Zr2MoRh3 intermetallic (R-3m, rhombohedral) (-1.5% equibiaxial strain in (0001)) was studied in DFT-PBE, where its density of states within about 0.2 eV of the Fermi level equals 0.858 states/eV per atom, its energy relative to the unstrained cell equals 7.989 meV/atom and its mean in-plane stress, positive in tension equals -5.233 GPa. Within rVV10, B2NAs (C2/m, monoclinic) (at the lattice parameters of B2NP) is found to have a density of states within about 0.2 eV of the Fermi level of 0.298 states/eV per atom. zirconium ruthenium niobium nitride (ZrRu2Nb2N5) (Imm2, orthorhombic) was studied in DFT-PBEsol, where its density of states within about 0.2 eV of the Fermi level equals 0.527 states/eV per atom. Within DFT-PBEsol, hcp Y (at 1.5 gigapascals) is found to have a density of states within about 0.2 eV of the Fermi level of 1.917 states/eV per atom. Within DFT (LDA), body-centered cubic Nb is found to have a density of states within about 0.2 eV of the Fermi level of 1.534 states/eV per atom and a mean Fermi velocity of 5.538 10⁵ m/s. tantalum niobium boride (TaNbB2) (R-3m, rhombohedral) (at the lattice parameters of TaWB2) was studied in rSCAN, where its density of states within about 0.2 eV of the Fermi level equals 0.173 states/eV per atom and its mean Fermi velocity equals 6.477 10⁵ m/s. CuAu-type NaBi was studied in SCAN, where its density of states within about 0.2 eV of the Fermi level equals 0.355 states/eV per atom and its mean Fermi velocity equals 11.35 10⁵ m/s. Within DFT-PBE, VNbCN (R3m, rhombohedral) (-0.8% equibiaxial strain in (0001)) is found to have a density of states within about 0.2 eV of the Fermi level of 0.436 states/eV per atom, a mean Fermi velocity of 4.542 10⁵ m/s, an energy relative to the unstrained cell of 2.388 meV/atom and a mean in-plane stress, positive in tension of -4.696 GPa. Nb2CIn MAX phase (P6_3/mmc, hexagonal) was studied in vdW-DF-cx, where its density of states within about 0.2 eV of the Fermi level equals 0.449 states/eV per atom. Within DFT-PBE, ZrHfSi2 (Pmmm) (on the lattice of ZrTaSi2) is found to have a density of states within about 0.2 eV of the Fermi level of 0.439 states/eV per atom and a mean Fermi velocity of 4.549 10⁵ m/s. Fe3CoPtNi intermetallic (P3m1, trigonal) (-2.25% equibiaxial strain in (0001)) was studied in DFT-PBEsol, where its density of states within about 0.2 eV of the Fermi level equals 1.093 states/eV per atom, its spin polarisation near the Fermi level equals 9.64 % and its largest spin moment on one atom equals 2.433 μB. Al (Fm-3m, cubic) was studied in DFT-PBEsol, where its density of states within about 0.2 eV of the Fermi level equals 0.409 states/eV per atom and its mean Fermi velocity equals 14.47 10⁵ m/s. Within TPSS, RuNiAl2 (P4/mmm) is found to have a density of states within about 0.2 eV of the Fermi level of 0.344 states/eV per atom and a mean Fermi velocity of 5.358 10⁵ m/s. Within DFT-PBE, AlCu intermetallic (Pmmn, orthorhombic) (+2.4% equibiaxial strain in (010)) is found to have a density of states within about 0.2 eV of the Fermi level of 0.281 states/eV per atom, a mean Fermi velocity of 8.306 10⁵ m/s and a mean in-plane stress, positive in tension of 3.301 GPa. Within optB88-vdW, zirconium bromide (ZrBr) (R-3m, rhombohedral) (at the lattice parameters of ZrCl) (remark: doubtful) is found to have a density of states within about 0.2 eV of the Fermi level of 0.158 states/eV per atom. HgSnSe3 (P3m1) (+3.6% uniaxial strain along [11-20], other dimensions held) was studied in PBE+D3(BJ), where its density of states within about 0.2 eV of the Fermi level equals 0.488 states/eV per atom, its energy relative to the unstrained cell equals 6.156 meV/atom and its uniaxial stress, positive in tension equals 2.128 GPa. Within DFT-PBEsol, fluorite-type CoSi2 (Fm-3m, cubic) ((001) biaxial strain, ε_∥ = -3%, ε_⊥ = 0) is found to have a density of states within about 0.2 eV of the Fermi level of 0.321 states/eV per atom, a mean Fermi velocity of 7.757 10⁵ m/s, an energy relative to the unstrained cell of 32.52 meV/atom and a mean in-plane stress, positive in tension of -14.86 GPa. Within DFT-r2SCAN, magnesium copper vanadium oxide (MgCu2VO4) (P-6m2, hexagonal) (remark: doubtful) is found to have a density of states within about 0.2 eV of the Fermi level of 0.169 states/eV per atom. Within r²SCAN+rVV10, TaRhCo2 intermetallic (P4/mmm, tetragonal) is found to have a density of states within about 0.2 eV of the Fermi level of 0.656 states/eV per atom and a mean Fermi velocity of 3.495 10⁵ m/s. Within DFT (LDA), NbGe (Fm-3m) is found to have a density of states within about 0.2 eV of the Fermi level of 0.717 states/eV per atom, a mean Fermi velocity of 4.950 10⁵ m/s, a shear modulus (Hill average) of 61.37 GPa, a Young's modulus (Hill average) of 163.7 GPa, an elastic constant C11 of 394.8 GPa and an elastic constant C12 of 49.21 GPa. Hf2Zr2C3P (R-3m) was studied in optB88-vdW, where its density of states within about 0.2 eV of the Fermi level equals 0.164 states/eV per atom. CrRe intermetallic (Pm-3m, cubic) (at 16 gigapascals) was studied in DFT-PBEsol, where its density of states within about 0.2 eV of the Fermi level equals 1.085 states/eV per atom and its mean Fermi velocity equals 4.857 10⁵ m/s. NiFe intermetallic (Pm-3m, cubic) was studied in DFT-PBE, where its density of states within about 0.2 eV of the Fermi level equals 1.609 states/eV per atom, its mean Fermi velocity equals 2.650 10⁵ m/s, its spin polarisation near the Fermi level equals -79.32 % and its largest spin moment on one atom equals 2.785 μB. When Fe0.5Ni0.5 (alloy, Fm-3m) is measured, the ordered moment is 2.54 μB (single crystal, for Fe, 300 K, disordered, neutron scattering). Within DFT-PBE, HfTiSi4 (Amm2) (-3.6% biaxial strain in the (010) plane, other dimensions held) is found to have a density of states within about 0.2 eV of the Fermi level of 0.240 states/eV per atom and a mean in-plane stress, positive in tension of -12.80 GPa. Cd3MgSe4 (R-3m) was studied in DFT-PBEsol (remark: doubtful), where its density of states within about 0.2 eV of the Fermi level equals 0.165 states/eV per atom. hexagonal VB2 was studied in DFT-PBEsol, where its density of states within about 0.2 eV of the Fermi level equals 0.392 states/eV per atom and its mean Fermi velocity equals 5.067 10⁵ m/s. cerium yttrium cobalt silicide (CeYCo4Si4) (C2/m, monoclinic) was studied in DFT (LDA) (remark: doubtful), where its density of states within about 0.2 eV of the Fermi level equals 0.862 states/eV per atom. L12 TiPd3 (Pm-3m) was studied in DFT-r2SCAN, where its density of states within about 0.2 eV of the Fermi level equals 0.503 states/eV per atom, its mean Fermi velocity equals 2.248 10⁵ m/s, its shear modulus (Hill average) equals 92.71 GPa, its Young's modulus (Hill average) equals 240.8 GPa, its elastic constant C11 equals 285.5 GPa and its elastic constant C12 equals 156.3 GPa. Within DFT-PBEsol, Pb2CGe (R3m, rhombohedral) is found to have a density of states within about 0.2 eV of the Fermi level of 0.227 states/eV per atom. TaW2SiGe5 (Cm, monoclinic) was studied in r²SCAN+SOC, where its density of states within about 0.2 eV of the Fermi level equals 0.291 states/eV per atom. Within DFT (LDA), indium sulfide (InS) (P6_3/mmc, hexagonal) (starting prototype: NiAs) is found to have a density of states within about 0.2 eV of the Fermi level of 0.333 states/eV per atom and a mean Fermi velocity of 7.404 10⁵ m/s. tantalum tungsten selenide (TaWSe4) (P-6m2, hexagonal) was studied in rev-vdW-DF2, where its density of states within about 0.2 eV of the Fermi level equals 0.425 states/eV per atom.